| formula | case | functional | remark | result |
|---|---|---|---|---|
| (101)-oriented alpha-cristobalite SiO$_2$ with 4.9 Q3 Si-OH surface sites per nm² | band of the Si-O stretch of OH bonded to Si (mixed with the motion of the slab's own bonds; the lower in wavenumber of 2 such; one mode per cell) at the reacting site after the step O-H* + SiH3(NiPr2) → O-SiH3* + HNiPr2, 1.6 nm² cell | r2SCAN+rVV10 | the product may have lower forms | average interatomic distance in the bonds that stretch 1.629 Å; Cartesian spring constant between the bonded atoms along the internuclear axis 26.5 eV/Å²; proportion of the band due to the named motion 74 % |
| β-Si$_3$N$_4$(0001) with 6.0 NH$_2$/nm² and 6.0 NH/nm² | band of the C-O stretch of CO bonded to Ru (the lower in wavenumber of 2 such; one mode per cell) at the reacting site after the step Ru(chd)(CO)3 → Ru(chd)(CO)2* + CO (chd = 1,3-cyclohexadiene), 1.5 nm² cell | PBEsol | the product may have lower forms | average interatomic distance in the bonds that stretch 1.172 Å |